DFT results

| Compound | Space group | Case | Method | Result |
|---|---|---|---|---|
| (21-30) hexagonal GaScO3 surface | P63cm, #185 | Ga0.5O (out of GaScO3) termination above a half layer of O, ScGa0.5O (out of ScGaO), a half layer of O and GaScO3, from the bulk band edges | DFT-HSE06 | ionization energy 7.28 eV |
| orthorhombic MgSeO4 | Cmcm, #63 | Cr-for-Mg substitution, Δμ from equilibrium with the host's decomposition products | r2SCAN with HSE06 band edges | formation energy at the VBM for charge state -4 20.65 eV |